| Formula | Space group | System | Theory | Remark | Result |
|---|---|---|---|---|---|
| interstitial O in non-crystalline In-Ga oxide of metal ratio In:Ga = 3:1 | - | average over sites | HISS + transition-state theory with r²SCAN prefactors | a learned potential made the glass; not checked against measurements; it may sooner change its charge at most sites; a lower hop is often missed | log10(rate/s⁻¹) of O-O bond migration to a new O pair, lowest barrier, q = 0, T = 100 °C -10.7; log10(rate/s⁻¹) of O-O bond migration to a new O pair, lowest barrier, q = 0, T = 250 °C -3.8; log10(rate/s⁻¹) of O-O bond migration to a new O pair, lowest barrier, q = 0, T = 400 °C 0.0 |
| H3PO4-mediated Hf–O bond scission in the HfO2 model cluster Hf(OH)2F-OHf(OH)3 in water | - | pathway with the entering group first bound to the metal, at 1 M etchant with 3 more explicit waters | r²SCAN-D4/SMD//B3LYP-D4 | this method missed its lab check; the change with temperature is unreliable; the metal has fewer neighbors than in many solids, so may react far more easily than its film; the metal may hold too few waters; ωB97M-V's barriers on metals are below measured ones; forms with a further bridge, which can be much lower, were left out | log10 of the Eyring rate constant per bond (s⁻¹) at 80 °C and 1 M etchant 6.1; log10 of the Eyring rate constant per bond (s⁻¹) at 160 °C and 1 M etchant 7.0 |
| Sn_4 adsorbed on pristine β-Si3N4(0001) | - | adsorption only, no surface reaction | HSE06+D3(BJ)//r²SCAN+rVV10 | the same calculation in r2SCAN+rVV10 missed its lab check; the surface is metastable, as it has a lower form | relative energy of the upright or heaped isomer with respect to the flat-lying isomer 1.25 eV |
| Sb_6 on clean TaC(100) | - | most favorable lying-down configuration | r²SCAN+rVV10 | - | minimum Sb–Sb distance within the cluster 2.84 Å; shortest distance to a surface C atom 2.19 Å; net Bader charge of the cluster -0.84 e; net spin magnetisation of the cluster by Hirshfeld partitioning 0.0 μB; cluster adhesion energy referenced to the unrelaxed gas-phase cluster in its supported shape (positive means bound) 10.87 eV |
| gaseous ZrEtCl | - | name: chloro(ethyl)zirconium | binary-encounter-Bethe (BEB) theory on G0W0 levels//ωB97X-D3(BJ) | not checked against measurements; a ground state's spin is unsure | total electron impact ionisation cross-section at 8 eV 0.518 Å²; total electron impact ionisation cross-section at 10 eV 1.40 Å²; total electron impact ionisation cross-section at 12 eV 2.49 Å²; total electron impact ionisation cross-section at 15 eV 4.80 Å²; total electron impact ionisation cross-section at 20 eV 8.38 Å²; total electron impact ionisation cross-section at 30 eV 12.8 Å² |
| cubic Ta | No. 229 | random distribution of Ti on the Ta sublattice, concentration of 12.0 per 100 host sites | r²SCAN on PBEsol geometries | - | approximate Ta share of the projected DOS at the Fermi level 86 %; approximate Ti share of the projected DOS at the Fermi level 14 % |
| coherent, periodic multilayer of rock-salt-type MgO and ZnO with layers parallel to (110) | - | 2/2 cation-layer stacking, stress-free | PBEsol | not checked against measurements | energy ΔE relative to a phase-separated mixture of 0.5 MgO (B1) and 0.5 ZnO (B4) 103.1 meV per formula unit |
| gas-phase reaction WCl5 + SiH(OSiH3)3 → WHCl4 + SiCl(OSiH3)3 | - | second reactant: a molecular model of a hydride; surface modeled: silica | ωB97M-V//ωB97X-D3(BJ) | not checked against measurements; strong spin-orbit coupling is left out | ΔG of reaction at 200 °C and 1 bar -39.8 kJ/mol; ΔG of reaction at 300 °C and 1 bar -42.1 kJ/mol; ΔG of reaction at 400 °C and 1 bar -44.2 kJ/mol |
| MoSi2(103) surface Si vacancy (C11b, Mo/Si-terminated) | - | surface reconstruction not considered | r²SCAN + transition-state theory with r²SCAN vibrations | this method missed its lab check on pure metals' adatoms; may include the magnetism of the slab's underside; uses lower magnetic states in which it wasn't relaxed; this ideal face wouldn't be stable in equilibrium | log10 of the surface-defect hopping diffusivity in cm²/s at 300 °C, transverse to [010] -17.0 |
| Si(111) with one H bonded to every outermost Si atom | - | etch step (*Si)SiBr3 + Br(g) → *Si• + SiBr4(g) (Br• breaking the last Si-Si back bond; once the site has reacted with 2 HBr), in-plane supercell area: 1.15 nm2 | HSE06-D3(BJ)//r²SCAN+rVV10 | this method missed its lab check on barriers; its electronic state is in doubt; semilocal DFT tends to lower or remove radicals' barriers; the path was followed in a higher electronic state | activation energy Ea, referenced to the adsorbed state 0.83 eV; ETS − E_products(ads) 2.88 eV |
| hydroxylated α-Al2O3(0001), with 15.3 bridging OH per nm² | - | band of the symmetric C-H stretch of CH3 bonded to C (2 modes per cell) at the reacting site after the step Ru(dmbd)(CO)3 → Ru(dmbd)(CO)2* + CO (dmbd = 2,3-dimethylbutadiene), 1.4 nm² cell | PBEsol | not checked against measurements; the product may have lower forms | IR intensity per cell from the dynamic dipole normal to the surface 22 km/mol |
| F diffusion along the Σ5 (001) twist grain boundary in bcc W | - | - | PBEsol | the same calculation in r2SCAN missed its lab check | solute segregation energy from the preferred site in bulk tungsten (negative for binding) -2.93 eV |